Formula; Symmetry; Method; Result
neodymium manganite (NdMnO3); Pnma, No. 62; r2SCAN+U; "K/G 2.20; longitudinal acoustic velocity 5.99 km s⁻¹; shear-wave speed cs 3.18 km s⁻¹; average elastic wave velocity vm 3.56 km s⁻¹; T_Debye 462 K; minimum lattice contribution to the thermal conductivity 1.3 W m⁻¹ K⁻¹"
TiCu2Zn3; P4/mmm, No. 123; r2SCAN; density of states at the Fermi level 0.32 per eV per atom